First-principles data

CrN (space group I4/mmm), (110) plane strained biaxially by +2%
functional: MVS
magnetic moment: 0.00 μB/atom